Computed values

compound; symmetry; case; functional; remark; result
trigonal TlCsTe; No. 156; -; PBEsol; -; "mean high-frequency relative permittivity 7.160; n_avg (long-wavelength limit, mean over directions) 2.676"
orthorhombic OsK2O2Br3Cl; No. 42; -; PBEsol; -; ω_max(Γ) of the simulation cell 919.9 cm^-1
tetragonal VMo2HfC4; No. 139; -; PBEsol; -; minimum optical phonon frequency ω_min at the Γ point (imaginary modes negative) 139.7 cm^-1
tetragonal InNdOSe2; No. 129; P = 4.5 GPa; HSE06; doubtful; calculated energy band gap 1.51 eV